Calculations on the H(i) defect in monoclinic HfO2 (P21/c) (charge state -1, free-carrier scattering neglected, directionally averaged) with PBEsol (partly with r2SCAN force constants) + T-matrix and Boltzmann transport (remark: the same calculation in r2SCAN missed its lab check on dopants that give free carriers; the defect's scattering is probably a little low; the host's anharmonic force constants fit less well than usual) yield a lattice thermal conductivity at 300 K (1e17 defects/cm³) of 13.1 W/(m K), a lattice thermal conductivity at 300 K (1e18 defects/cm³) of 13.1 W/(m K), a lattice thermal conductivity at 300 K (1e19 defects/cm³) of 12.9 W/(m K), a lattice thermal conductivity at 300 K (1e20 defects/cm³) of 11.5 W/(m K) and a lattice thermal conductivity at 300 K (1e21 defects/cm³) of 7.03 W/(m K).
Calculations on a freestanding 0.93-nm-diameter nanowire oriented along the [111] direction of Al3 Sc1 (Pm-3m) (wire stoichiometry Al21Sc7, 28 atoms in the 1D unit cell) with RPBE on rescaled r2SCAN geometries (remark: not checked against measurements; run without spin, though it may be magnetic) yield an excess energy over the bulk crystal (0 K) of 0.669 eV/atom and an excess energy per nominal surface area (0 K) of 1.42 J/m².
Calculations on an O atom (bonded to 2 Ga and 1 Zn; 3.00 Å from the defect) at an O vacancy (charge +2; the missing O was bonded to 1 Ga and 2 Zn; nearest metals Zn at 1.9 Å, Ga at 2.1 Å, Zn at 2.6 Å, Zn at 2.8 Å and Zn at 3.3 Å) in amorphous InGaZnO4 with r2SCAN (remark: not checked against measurements; a learned potential made the glass; without the cell's charged background, about 0.2 eV higher per unit of positive charge; with the core hole its sign may differ) yield an initial-state O 1s binding-energy shift (relative to its element's mean in the defect-free film) of 0.67 eV and an initial-state O 1s binding-energy shift (relative to the same atom without the defect) of 0.30 eV.
With transition-state theory on rev-vdW-DF2//r2SCAN+rVV10, we obtain for the reaction O-H* + Ru(EtCp)(NC4H4) → O-Ru(NC4H4)* + EtCpH (Ru(EtCp)(NC4H4) = (ethylcyclopentadienyl)(pyrrolyl)ruthenium) on amorphous SiO2 with 4.1 OH/nm² (A = 1.45 nm², P = 10 Pa) (remark: this method missed its lab check on sticking probabilities; a lower path may exist; one patch of a glass that a learned potential made; the adsorbed and transition states count from slightly different forms of the surface; the reference surface relaxed to a lower form; the slab has a lower form; with estimated vibrations) a log10 of the rate constant of the reaction from the adsorbed state in s⁻¹ (250 °C) of -5.0.
With RPBE//rev-vdW-DF2, we obtain for CH3NCH2 on W(110) (remark: the same calculation in rev-vdW-DF2 missed its lab check on binding energies) a harmonic free energy of adsorption at 10 Pa (200 °C) of -0.46 eV, a harmonic free energy of adsorption at 10 Pa (300 °C) of -0.19 eV and a harmonic free energy of adsorption at 10 Pa (400 °C) of 0.09 eV.
Calculations on an isolated neutral Ar–As atom pair (argon projectile, arsenic target at rest, energies in the laboratory system, classical scattering by the repulsive branch of the lowest state identified) with scalar-relativistic r2SCAN (remark: not checked against measurements) yield a nuclear stopping cross section (at 153 eV) of 268 eV Å², a nuclear stopping cross section (at 460 eV) of 463 eV Å², a nuclear stopping cross section (at 1533 eV) of 754 eV Å² and a nuclear stopping cross section (at 4600 eV) of 1100 eV Å².
Calculations on wurtzite Al0.75Sc0.25N with Si on 8.33% of the cation sites and C on 8.33% of the anion sites (fully relaxed, single Al32Sc12Si4C4N44 SQS) with PBEsol yield a static permittivity perpendicular to c (at fixed strain) of 10.05 and a static permittivity along c (at fixed strain) of 13.84.
Calculations on interstitial H near the interface of amorphous HfO2 on amorphous InGaZnO4 (1.9 Å into the amorphous InGaZnO4 from interface 1, bonded to 1 O at charge +1, bonded to 1 O at charge -1, Fermi level at the VBM of amorphous InGaZnO4, against H2 molecules) with HSE06 (remark: one site in one model; the H stays a proton, with its electrons on the stack's own atoms; a charge may be bound only by the small cell; not checked against measurements) yield a formation energy (charge 0) of 0.45 eV.
With PBEsol, we obtain for the (5 -1 1) face of Rh (Fm-3m) (unreconstructed (100) vicinal) (remark: not checked against measurements) a surface energy of 2.9 J/m².
With B3LYP-D4/C-PCM, we obtain for aqueous-phase scission of the zirconium–oxygen bond in Zr(OH)3-OZr(OH)3 (a molecular model for ZrO2) by H2O2 (whose oxygen–oxygen bond stays intact) (3 additional explicit water molecules, 1 M etchant, pathway in which the metal first binds the incoming group) (remark: this method missed its lab check; the metal has fewer neighbors than in many solids, so may react far more easily than its film; the metal may hold too few waters; ωB97M-V's barriers on metals are below measured ones; forms with a further bridge, which can be much lower, were left out) a Gibbs energy rise at 25 °C (between the two points that set ωB97M-V's barrier) of 66.0 kJ/mol.
Calculations on a self-supporting film (orientation (110), thickness 3.04 nm) of Al1 Ni1 (Pm-3m) (slab of 15 atomic layers, ordered F adlayer (8.6 atoms/nm²) on the top surface, 300 K, transport along [001]) with r2SCAN (remark: not checked against measurements) yield a ballistic conductance per width of 33.2 G₀/nm, a ballistic conductance per cross-sectional area of 0.848 ×10¹⁵ S/m², a ratio to the bulk's ballistic conductance per area of 0.859, a ratio to the bulk's conductivity (at the same constant relaxation time) of 0.694 and a ratio to the clean film's ballistic conductance (along the same crystal direction) of 0.900.
Calculations on the Pb(Si) defect in beta-Si3N4 (spin-polarized, total moment 0 μB at charge state 0 and 1 μB at charge state -1) with r2SCAN (remark: one charge is never the lowest (negative U); this method missed its lab check) yield a transition level above valence band (0/-1) of 3.24 eV and a transition level below conduction band (0/-1) of 1.75 eV.